{"compound": "bismuth manganite", "space_group": "No. 148", "method": "HSE06", "cell volume per atom [Å3/atom]": 12.4}